DFT results

Task: estimate the HSE06 result for H2S·2HF (P1).
Answer: calculated bandgap 6.28 eV

Task: estimate the r²SCAN result for Zr5Al2Te2 (Cmce).
Answer: Zr 4d electron count per atom (filled states) 3.2, zirconium 4d band centre (filled states only, Fermi level at zero) -1.92 eV, Al 3p electron count per atom (filled states) 2.4, aluminum 3p band centre (filled states only, Fermi level at zero) -2.24 eV, Te 5s electron count per atom (filled states) 1.6 and tellurium 5s band centre (filled states only, Fermi level at zero) -12.81 eV

Q: What does r²SCAN give for PbMgF4 (Cmc2_1)?
A: The energy offset between the first and second valence bands is 0.00 eV.

Q: What does r²SCAN give for TaCuGa (I4/mmm)?
A: The 5d-projected local density of states at the Fermi level per eV per tantalum atom is 0.74, the 3d-projected local density of states at the Fermi level per eV per copper atom is 0.10, the 4s-projected local density of states at the Fermi level per eV per gallium atom is 0.025 and the 4p-projected local density of states at the Fermi level per eV per gallium atom is 0.14.

Q: What does r²SCAN give for Nb3B2S (P6_3/mmc)?
A: The mean interband ε″ (800–2500 nm) is 33.

Task: estimate the r2SCAN+U result for CuCrO3 (P-1).
Answer: saturation magnetisation μ_0M_s 0.23 T

Task: estimate the r²SCAN result for La3Ag8Al3 (C2/m).
Answer: real part of the dielectric function at 633 nm -6.7 and imaginary dielectric function ε2(633 nm) 18

Q: What does r²SCAN give for SrNiZn (P-6m2)?
A: The CIELAB lightness is 79, the CIE 1976 a* coordinate is 4, the CIE 1976 b* coordinate is -4 and the metric chroma C*ab is 5.

Task: estimate the r²SCAN result for Ca2RuAl3 (P63/mmc).
Answer: single-crystal elastic constant C11 122 GPa, single-crystal elastic constant C12 35.4 GPa, single-crystal elastic constant C13 51.8 GPa, single-crystal elastic constant C33 162 GPa and single-crystal elastic constant C44 57.2 GPa

Task: estimate the r²SCAN result for SrCu2GaAl (P4/nmm).
Answer: width of the photon-energy range with hyperbolic dispersion 0.00 eV and mean interband ε″ (800–2500 nm) 37

Task: estimate the HSE06 result for Pd3Sn2S2 (I213).
Answer: calculated bandgap 0.00 eV

Task: estimate the r2SCAN+rVV10 shifted to the HSE06 gap result for Sc2Br2Cl (C2/m).
Answer: refractive index at 40° from [001] at a wavelength of 589 nm 1.44, index of refraction along b at a wavelength of 589 nm 1.82 and n (λ = 589 nm, E at 22° to a) 2.01

Task: estimate the r²SCAN result for FeIr2Ge4 (C2/m).
Answer: V/N 17.0 Å^3/atom

Q: What does r2SCAN+rVV10 shifted to the HSE06 gap give for K2ZrS3 (Cmcm)?
A: The refractive index na at 589 nm is 2.14, the index of refraction along b at a wavelength of 589 nm is 2.22 and the refractive index along the c axis at 589 nm is 2.41.

Task: estimate the r2SCAN+U+rVV10 result for CrXeF6 (P21/c).
Answer: single-crystal elastic constant C46 0.8 GPa

Task: estimate the r²SCAN result for LiMgHgF6 (C2/c).
Answer: abs(m_spin) on Hg (SOC) 0.33 μ_B

Q: What does r²SCAN give for Ba2PoO4 (I4/mmm)?
A: The density of states effective mass for electrons is 0.32 m₀, the effective density of states at the conduction band edge at 300 K is 4.6e+18 cm^-3, the spacing of the two lowest CBs is 0.46 eV, the effective mass of holes is 0.14 m₀, the hole density-of-states effective mass is 0.67 m₀ and the hole effective density of states (Nv) at 300 K is 1.4e+19 cm^-3.

Task: estimate the r²SCAN result for CaAcReO6 (P312).
Answer: O 2p electron count per atom (filled states) 4.8 and centre of gravity of the occupied O 2p states with respect to the top of the valence band -1.93 eV

Q: What does r2SCAN+rVV10 give for KCuThSe3 (Cmcm)?
A: The conduction-band effective mass along a is 0.60 m₀, the electron effective mass along [010] is 1.1 m₀ and the effective electron mass in the c direction is 1.8 m₀.

Task: estimate the r²SCAN result for CrRh2Se4 (C2/m).
Answer: D(EF) 0.24 per eV per atom

Task: estimate the r2SCAN+rVV10 result for Mg2HgZnSe4 (I-42m).
Answer: single-crystal elastic constant C11 70.1 GPa, single-crystal elastic constant C12 48.9 GPa, single-crystal elastic constant C13 47.6 GPa, single-crystal elastic constant C33 66.8 GPa, single-crystal elastic constant C44 25.9 GPa and single-crystal elastic constant C66 27.5 GPa

Task: estimate the r²SCAN result for La3MnPt8 (R3m).
Answer: average Bader charge of La 1.58 e, average Bader charge of Mn 0.82 e and average Bader charge of Pt -0.70 e

Task: estimate the r2SCAN+rVV10 result for Cs2(C6HO4Cl2)2(C6H2O4Cl2)·6H2O (P-1).
Answer: single-crystal elastic constant C44 6.5 GPa, single-crystal elastic constant C55 8.3 GPa, single-crystal elastic constant C66 14.7 GPa, single-crystal elastic constant C14 0.0 GPa, single-crystal elastic constant C15 9.1 GPa and single-crystal elastic constant C16 -1.3 GPa

Task: estimate the r2SCAN+rVV10 result for Pd5TeSe12 (C2/m).
Answer: selenium 4p band centre (filled states only, Fermi level at zero) -3.42 eV